Formula; Symmetry; Case; Theory; Remark; Result
amorphous ternary oxide containing indium and zinc in a mole ratio of 1 to 3; -; "In atom (bonded to 5 O; 3.80 Å from the defect) at interstitial H (charge -1; as H on metal; nearest metals Zn at 1.7 Å, In at 1.9 Å, Zn at 2.2 Å, In at 2.5 Å and Zn at 2.9 Å)"; LAK on r2SCAN geometries; "such values missed their lab check, which had only other elements; a learned potential made the glass; usually not the lowest form at this charge"; indium-115 quadrupolar coupling C_Q 245 MHz
indium phosphide; F-43m, No. 216; Ti_In at the In core of the 90° Shockley partial dislocation, Burgers vector 1/6⟨112⟩, line along ⟨110⟩, glide plane (111), core structure: glide set, with the double-period reconstruction, one defect per 16.7 Å of line; r2SCAN; "this method missed its lab check in Si; includes the potential of a charged line, which depends on the cell"; "defect–dislocation binding energy (>0 attractive), Fermi level 64% up the band gap, core charge +1, bulk charge 0 0.61 eV; binding energy to the dislocation in charge state +1 (positive = attractive) 0.61 eV"
RhAl; Pm-3m; W migration by the vacancy mechanism, on Rh's site, paired with a vacancy of Rh; RPBE on r2SCAN geometries; not checked against measurements; impurity–vacancy binding energy (positive if attractive) -0.03 eV
monoclinic hafnium oxide; P21/c, No. 14; complex of a La substitutional on Hf and a Ta substitutional on Hf, charge +1, spin 1/2, about C1 symmetry, nucleus: Hf with 7 O at 2.03 to 2.28 Å, 3.89 Å from the atom with the most spin; DD-PBE0 on HSE06 geometries; -; Voronoi spin population of the atom 0.004 electrons
diamond-cubic germanium; Fd-3m, No. 227; complex of a substitutional C atom and a substitutional N atom, total magnetization (μB): 1 for q = -2, 0 for q = -3; HISS; "it has rearranged away from the named sites; one charge is never the lowest (negative U); this method missed its lab check"; "(2−/3−) defect level above the top of the valence band 0.83 eV; (2−/3−) defect level below the bottom of the conduction band 0.23 eV"
A-type lanthanum oxide; -; Y substitutional on La, charge -1, spin 1/2, about Cs symmetry, nucleus: La with 7 O at 2.37 to 2.86 Å, with the most spin; DD-PBE0 on HSE06 geometries; "hardly checked against measurements for such a metal; the defect's images may have set the spin's place; the orbital term is left out, and may be large; the isotropic part lacks core polarization"; "isotropic HFCC for lanthanum-139 -9.27 MHz; ¹³⁹La dipolar hyperfine term A_dip (A∥ = A_iso + 2A_dip) 5.16 MHz"
wurtzite beryllium oxide; -; Pb substitutional on Be; HSE06; "spin-orbit coupling matters here, and is left out; the host's gap may be too narrow"; "(2+/+) defect level above the top of the valence band 2.88 eV; (2+/+) defect level below the bottom of the conduction band 6.68 eV; (+/0) defect level above the top of the valence band 3.66 eV; donor ionization energy (+/0) 5.91 eV; acceptor ionization energy (0/−) 7.89 eV; (0/−) defect level below the bottom of the conduction band 1.67 eV"
wurtzite AlN; P63mc; S on N's site next to Zr on Al's site, charge +1, spin 1/2, about Cs symmetry; HSE06; -; "combined contribution of all aluminum atoms to the net spin magnetisation 0.17 electrons; combined contribution of all nitrogen atoms to the net spin magnetisation 0.18 electrons; combined contribution of all sulfur atoms to the net spin magnetisation 0.07 electrons; combined contribution of all zirconium atoms to the net spin magnetisation 0.58 electrons"
niobium nitride; Fm-3m, No. 225; stretched equally in all directions within (110), thickness unconstrained; r2SCAN; in r2SCAN the structure is unstable, or nearly so, even before it's strained; volumetric strain under a biaxial strain of 32% 47.3 %
a-Si3N4 with F and NH after structural rearrangement; -; one impact of a neutral 50 eV Ar atom, incident 30° off normal, on a line 0.63 Å from N 1.0 Å below the top and 1.27 Å from H 0.8 Å below the top, slab at 0 K, at peak force on the projectile; r2SCAN+rVV10 on r2SCAN geometries; "not checked against measurements; one trajectory, not a mean; a learned potential made the glass"; potential energy relative to the slab at rest and the projectile at infinity 13.81 eV
trinickel aluminide; Pm-3m, No. 221; L12, pulled along [110], free to relax laterally and in shear; RPBE; -; true stress in tension at 10% strain 8.63 GPa
adsorbed ZrBr4 on the Al-terminated ZrAl3(110) slab in the D0₂₃ structure; -; -; optB88-vdW//rev-vdW-DF2; the same calculation in rev-vdW-DF2 missed its lab check on binding energies; "Gibbs adsorption energy within the harmonic approximation at 200 °C and 10 Pa -1.11 eV; Gibbs adsorption energy within the harmonic approximation at 300 °C and 10 Pa -0.83 eV; Gibbs adsorption energy within the harmonic approximation at 400 °C and 10 Pa -0.56 eV"